Within binary-encounter-Bethe (BEB) theory on Hartree-Fock orbitals with an ωB97M-V threshold, gaseous SnCl3(OEt) (name: trichloro(ethoxo)tin) (remark: not checked against measurements) is found to have a total electron-impact ionization cross section at 12 eV of 0.118 Å² and a total electron-impact ionization cross section at 15 eV of 1.40 Å². Within binary-encounter-Bethe (BEB) theory on G0W0 levels//ωB97X-D3(BJ), gaseous GeCl(OH) (name: chloro(hydroxo)germanium) (remark: not checked against measurements) is found to have a total electron-impact ionization cross section at 12 eV of 0.226 Å², a total electron-impact ionization cross section at 15 eV of 1.43 Å², a total electron-impact ionization cross section at 20 eV of 3.48 Å², a total electron-impact ionization cross section at 30 eV of 6.24 Å², a total electron-impact ionization cross section at 50 eV of 8.40 Å² and a total electron-impact ionization cross section at 70 eV of 8.78 Å².